DFT results

Calculations on nonpolar layered hexagonal GaN in which the layers are held flat, calcium substitutes for 12.5% of the cations and 4.17% of the nitrogen sites are left empty to compensate (no applied stress, one SQS realization with cell contents Ga₄₂Ca₆N₄₆) with HSE06 on r²SCAN+rVV10 geometries (remark: this method missed its lab check) yield a calculated VBM–CBM gap (counting any defect levels) of 1.08 eV.

Calculations on polar orthorhombic (Pca21) ZrO2 with La on 6.25% of the cation sites and compensating vacancies on 1.56% of the O sites (stress-free, one quasi-random Zr30La2O63 cell, uniform polarization reversal with the polar and spacer layers swapping roles) with HSE06 on r²SCAN+rVV10 geometries yield a calculated VBM–CBM gap (at the transition state) of 5.08 eV.

Calculations on the 180° DW on (314̄0) in wurtzite-type ZnS (array of kinks spaced 3.5 cells apart on an IDB*, wall moves as the kinks move, -2% equibiaxial strain in the (0001) plane) with r²SCAN+rVV10 (remark: not checked against measurements; small changes of the gap are unreliable) yield a calculated VBM–CBM gap (of a single domain, on the supercell's k-mesh) of 2.77 eV, a calculated VBM–CBM gap (with the walls, on the supercell's k-mesh) of 2.82 eV, a valence band maximum referenced to the monodomain VBM of 0.00 eV and a CBM relative to the single-domain CBM of 0.05 eV.

With HSE06 on r²SCAN+rVV10 geometries, we obtain for wz-Al₀.₇₅Sc₀.₂₅N with a cation-site Y concentration of 8.33% (biaxially strained (+1%) (0001) film, single Al₃₂Sc₁₂Y₄N₄₈ SQS, coherent polarization reversal through the layered hexagonal phase) a calculated VBM–CBM gap (at the transition state) of 2.56 eV.